Simulation summary

According to SCAN, W substituting for Zr in C15 ZrV2 (Fd-3m) (1 in 8) (remark: doubtful) has an electronic DOS in a window of about ±0.4 eV centered on the Fermi energy of 1.566 states/eV per atom.